Computed values

With r2SCAN meta-GGA, we obtain for SrMgAu10 in Pmmm an average Bader charge of Sr of 1.52 e, an average Bader charge of Mg of 1.57 e and an average Bader charge of Au of -0.31 e.
With r2SCAN meta-GGA, we obtain for La2Pt3AuAl4 intermetallic in P-4m2, #115 an average Bader charge of La of 1.62 e, an average Bader charge of Pt of -2.83 e, an average Bader charge of Au of -1.72 e and an average Bader charge of Al of 1.74 e.
With r2SCAN+rVV10, we obtain for C9H16Cl2NO8Pr in P-1, #2 an average Bader charge of N of -1.33 e, an average Bader charge of H of 0.37 e, an average Bader charge of Pr of 2.38 e, an average Bader charge of C of 0.53 e, an average Bader charge of O of -1.27 e and an average Bader charge of Cl of -0.75 e.
With r2SCAN meta-GGA, we obtain for BaPd8P4 in I4/m an average Bader charge of Ba of 1.41 e, an average Bader charge of Pd of -0.11 e and an average Bader charge of P of -0.13 e.
Calculations on CrCoNi2 intermetallic in I-4m2, #119 with r2SCAN meta-GGA yield an average Bader charge of Cr of 0.80 e, an average Bader charge of Co of -0.12 e and an average Bader charge of Ni of -0.34 e.
With r2SCAN meta-GGA, we obtain for RhCuSn4 in I4/mcm an average Bader charge of Rh of -0.87 e, an average Bader charge of Cu of -0.02 e and an average Bader charge of Sn of 0.22 e.
Calculations on In2AlF5 (indium aluminum fluoride) in P4/mmm, #123 with r2SCAN meta-GGA yield an average Bader charge of In of 0.94 e, an average Bader charge of Al of 2.64 e and an average Bader charge of F of -0.90 e.
Calculations on BKO3Sr in P63/mmc, #194 with r2SCAN meta-GGA yield an average Bader charge of K of 0.84 e, an average Bader charge of Sr of 1.63 e, an average Bader charge of B of 2.39 e and an average Bader charge of O of -1.62 e.
With r2SCAN meta-GGA, we obtain for TiCoRuZn intermetallic in F-43m, #216 an average Bader charge of Ti of 1.41 e, an average Bader charge of Co of -0.44 e, an average Bader charge of Ru of -1.07 e and an average Bader charge of Zn of 0.10 e.
With r2SCAN meta-GGA, we obtain for Ag5Zn6Al in Immm an average Bader charge of Ag of -0.33 e, an average Bader charge of Zn of 0.14 e and an average Bader charge of Al of 0.77 e.
With r2SCAN+rVV10, we obtain for C14H13BrF4N2O in P-1 an average Bader charge of C of 0.38 e, an average Bader charge of H of 0.10 e, an average Bader charge of O of -1.22 e, an average Bader charge of N of -1.31 e, an average Bader charge of Br of 0.05 e and an average Bader charge of F of -0.68 e.
Calculations on W6Fe7 intermetallic in R-3m, #166 with r2SCAN meta-GGA yield an average Bader charge of W of 0.19 e and an average Bader charge of Fe of -0.17 e.